DFT results

bare (100)-oriented silicon surface with asymmetric dimers in a primitive (2×2) pattern, surface Si atom (bonded to 3 Si; level with the surface's top heavy atom; one of 4 alike)
functional: r²SCAN on r²SCAN+rVV10 geometries
Bader charge of Si (ground state): 0.29 e
Bader charge of Si (with the core hole, counting its charge): -0.95 e

4H-silicon carbide, B incorporated on the C sublattice neighboring the Si vacancy (B_C–V_Si), 4H polytype, charge -3, on the Si site with 4 C at 1.88 to 1.89 Å and the C site with 4 Si at 1.88 to 1.90 Å
functional: r2SCAN
Bader charge of Si (mean over 3 atoms 2.4 Å from the defect's centre): 2.56 e
Bader charge of C (mean over 3 atoms 2.5 Å from the defect's centre): -2.60 e
Bader charge of Si (mean over 6 atoms 3.2 Å from the defect's centre): 2.74 e
Bader charge of Si (mean over 3 atoms 3.8 Å from the defect's centre): 2.73 e

β-silicon nitride (space group P63/m), N vacancy neighboring interstitial H (V_N–H_i), charge -2, on the N site with 3 Si at 1.73 to 1.74 Å, atom: Si with 1 H at 1.54 Å, 3 N at 1.95 to 2.08 Å and 2 Si at 2.41 Å, 1.1 Å from the defect
functional: r2SCAN
Bader charge of Si (ground state): 2.50 e
change in the Bader charge of Si (from the perfect crystal): -0.58 e

dried non-crystalline SiO2 with strained, surface-exposed Si and free OH at an areal density of 1.4 nm⁻², surface Si atom (bonded to 3 O, and to F of the adsorbate; 1.3 Å below the adsorbate-free surface's top heavy atom; one of 2 alike) beside reacted ClF3 (split into ClFO (with O from the slab, with no bond to the surface) and 2 × F (on Si)), coverage 0.69 per nm²
functional: r²SCAN on r²SCAN+rVV10 geometries
remark: one small patch, and a learned potential made the glass; the surface is metastable, as it has a lower form; other products may be lower
Bader charge of Si (ground state): 3.23 e
Bader charge of Si (with the core hole, counting its charge): 3.47 e
range of the initial-state Si 2p3/2 shifts over the like atoms (highest less lowest): 0.08 eV